At the transition-state theory with Eckart tunneling on PW6B95-D3(BJ)//ωB97X-D3(BJ) level, the gas-phase abstraction W((CH3)3CN)2(N(CH3)2)2 + H → W(CH3C(CH2)(CH3)N)((CH3)3CN)(N(CH3)2)2 + H2 (remark: not checked against measurements) shows a base-10 logarithm of the limiting high-pressure rate constant k∞ in cm³ molecule⁻¹ s⁻¹ at 100 °C of -14.5, a base-10 logarithm of the limiting high-pressure rate constant k∞ in cm³ molecule⁻¹ s⁻¹ at 200 °C of -13.6, a base-10 logarithm of the limiting high-pressure rate constant k∞ in cm³ molecule⁻¹ s⁻¹ at 300 °C of -13.0 and a base-10 logarithm of the limiting high-pressure rate constant k∞ in cm³ molecule⁻¹ s⁻¹ at 400 °C of -12.5.

According to r2SCAN+rVV10, a free-standing (201) slab of antipolar orthorhombic (Pbca) Hf0.5Zr0.5O2 with 12 cation layers (orientation given in the axes of a 10.0 × 5.2 × 5.1 Å cell, Hf planes alternating with Zr planes, both faces clean) (remark: not checked against measurements; the k-mesh can miss a band edge) has an average bulk-based EA of the two surfaces of 1.85 eV.